DFT results

At the HSE06 ΔSCF on r2SCAN+rVV10 geometries level, a C atom (in C11H10Co2O5; bonded to O and Co; one of 5 alike) of the adsorbed product of the step CCTBA → CO* + C11H10Co2O5* (CCTBA dissociates at its Co-C bond) on clean α-Al2O3(0001) (adsorbate coverage of 0.73 per nm²) (remark: its lab check passed, but had no case like this; the product may have lower forms; less sure, as electrons probably drifted into a level that the hole pulls down) shows a C 1s core ionization energy (relative to the vacuum level of the surface with no adsorbate, calibrated using one experimental peak) of 292.50 eV.